Compound, Space group, Case, Theory, Average outward displacement of the defect's nearest neighbors [Å], Maximum host-atom displacement [Å]
TaPt3Se8, P-3m1, "neutral Se vacancy (site 2 of 4), 36-atom cell", r2SCAN+D3(BJ), -0.011, 0.127